* Sb solute in (001)-oriented Si (+1.5% strain) in contact with Br at Δμ = −0.45 eV: VASP (PBE) surface energy γ 0.730 J m⁻², clearing chemical potential -0.963 eV, average of the surface stress -0.0502 N/m, distance from a phase boundary 0.47 eV, segregation energy ΔE_seg -1.46 eV